First-principles data

When the B-type yttrium(III) oxide(20-1) surface (O-terminated, with O and 2 Y beneath) is calculated with r2SCAN, the isotropic surface stress f (tensile positive) is 2.8 N/m.